{"formula": "BiEu₂As", "sg": "P6₃/mmc", "xc": "DFT (r2SCAN)", "net magnetization [Bohr magnetons per atom]": 0.00}
{"formula": "Ga₃Mo₂Ta₃C", "sg": "P6₃/mcm", "xc": "DFT-PBE", "net magnetization [Bohr magnetons per atom]": 0.00}